{"compound": "Pb2CdO2I2", "space_group": "C2/m", "method": "r2SCAN+rVV10", "lowest ω_opt(Γ) (< 0 if imaginary) [cm-1]": 48.94}
{"compound": "AuKC₂", "space_group": "P4/mmm", "method": "PBEsol+D3(BJ)", "cell volume per atom [Å³ per atom]": 22}
{"compound": "InLi₂RbBr₅Cl", "space_group": "P1", "system": "pressurized to 1 GPa", "method": "LDA", "computed minimum direct energy gap [eV]": 2.810}
{"compound": "La₂S₂Te", "space_group": "Immm", "method": "PET-OMat-S (machine-learned potential)", "formation energy per atom [eV/atom]": -2.0}